{"formula": "4H-SiC", "sg": "P63mc", "case": "P on Si's site next to a vacancy of Si, 4H polytype, charge -1, spin 1, on the hexagonal site of Si and the quasi-cubic site of Si, about Cs symmetry", "xc": "r2SCAN on HSE06 geometries", "remark": "such values missed their lab check; not corrected for spin contamination", "zero-field splitting D (spin-spin part only) [MHz]": 2018, "size of the zero-field splitting E (spin-spin part only) [MHz]": 387}